Simulation summary

| Crystal | Space group | Theory | Remark | Formation energy referenced to the Cmc21 phases of Cu2SiS3 and Cu2SnS3 [meV/atom] |
|---|---|---|---|---|
| Cu4SnSiS6 | Cm | WC | doubtful: it includes the strain energy of another functional's geometry | 7.364 |